| crystal | space group | case | method | result |
|---|---|---|---|---|
| c-zirconium(IV) nitride | I-43d | temp. 300 K | r2SCAN | v_median of heat-carrying phonons 3.0 km/s |
| orthorhombic Cr6Rh5Ir | Immm | - | r2SCAN | zz component of the Ir electric-field-gradient tensor in its principal axis system 5.93 ×10²¹ V/m²; iridium electric field gradient (EFG) asymmetry parameter 0.01; absolute value of eQV_zz/h at the iridium nucleus 117 MHz; highest Ir NQR frequency 58.5 MHz |
| CsZn2(BO3)Cl2 | R32 | at 300 K | r2SCAN | intragrain lattice thermal conductivity along a for a grain size of 100 nm 1.0 W/mK; κ_L ∥ b (within one 100 nm grain) 1.0 W/mK; lattice contribution to the thermal conductivity along c within one grain of size 100 nm 0.57 W/mK |
| trigonal Ir2Al2Si | P-3m1 | - | r2SCAN | zz component of the Ir electric-field-gradient tensor in its principal axis system -6.15 ×10²¹ V/m²; iridium electric field gradient (EFG) asymmetry parameter 0.00; absolute value of eQV_zz/h at the iridium nucleus 121 MHz; highest Ir NQR frequency 60.6 MHz |